DFT results

We ran HSE on the neutral point defect V_Au in monoclinic AuLiP2 (space group Cc) (32-atom cell, from the pure elements) (remark: doubtful: it includes the strain energy of another functional's geometry) and found that its defect formation energy is 1.64 eV.